Simulation summary

Task: estimate the r2SCAN+rVV10 result for MgSr2I6 [C2/m, No. 12].
Answer: Mg–I nearest-neighbor distance 2.92 Å and Sr–I nearest-neighbor distance 3.25 Å

Task: estimate the r2SCAN+rVV10 result for SbOF [Pnma, No. 62].
Answer: Sb–O nearest-neighbor distance 2.00 Å and Sb–F nearest-neighbor distance 2.27 Å

Task: estimate the r2SCAN+rVV10 result for AlPdCaSr [R3m, No. 160].
Answer: Pd–Al nearest-neighbor distance 2.50 Å, Ca–Al nearest-neighbor distance 3.16 Å and Sr–Pd nearest-neighbor distance 3.34 Å

Q: What does r2SCAN+rVV10 give for SnCdAg2SeS3 [Cm, No. 8]?
A: The Sn–S nearest-neighbor distance is 2.42 Å, the Ag–S nearest-neighbor distance is 2.51 Å, the Sn–Se nearest-neighbor distance is 2.54 Å and the Cd–S nearest-neighbor distance is 2.55 Å.

Q: What does r2SCAN give for Zr3MgN4 [I4/mmm, No. 139]?
A: The Mg–N nearest-neighbor distance is 2.24 Å and the Zr–N nearest-neighbor distance is 2.26 Å.

Task: estimate the r2SCAN+rVV10 result for Au2MgF12 [P-4m2, No. 115].
Answer: Au–F nearest-neighbor distance 1.89 Å and Mg–F nearest-neighbor distance 2.30 Å

Task: estimate the r2SCAN+rVV10 result for NaVO2(IO3)2·H2O [P21].
Answer: H–O nearest-neighbor distance 0.98 Å, V–O nearest-neighbor distance 1.61 Å, I–O nearest-neighbor distance 1.79 Å and Na–O nearest-neighbor distance 2.34 Å

Task: estimate the r2SCAN+rVV10 result for BiSiSe3 [R-3, No. 148].
Answer: Si–Se nearest-neighbor distance 2.29 Å and Bi–Se nearest-neighbor distance 2.97 Å

Task: estimate the r2SCAN+rVV10 result for PbAtF [P4/nmm, No. 129].
Answer: Pb–F nearest-neighbor distance 2.55 Å and Pb–At nearest-neighbor distance 3.43 Å

Q: What does r2SCAN+U give for CrAsO4 [Pnma, No. 62]?
A: The As–O nearest-neighbor distance is 1.66 Å and the Cr–O nearest-neighbor distance is 1.93 Å.

Task: estimate the r2SCAN result for L12-ordered AgCu3.
Answer: Cu–Ag nearest-neighbor distance 2.64 Å and first-neighbor distance r(Cu–Cu) 2.64 Å

Q: What does r2SCAN give for Cu3PSe3S [Cm]?
A: The P–S nearest-neighbor distance is 2.12 Å, the Cu–S nearest-neighbor distance is 2.25 Å and the P–Se nearest-neighbor distance is 2.27 Å.